Computed values

1. Sc3SbSe2Te4 (R3m): rVV10 volume 29.6 Å³/atom
2. LiCsS (P4/nmm): r2SCAN+D3(BJ) volume 25.5 Å³/atom
3. TaNb2Si2C5 (P3m1): r²SCAN volume 12.7 Å³/atom
4. ordered HgS0.2Se0.4Te0.4 (R3m): Stillinger-Weber (force field) volume 29.6 Å³/atom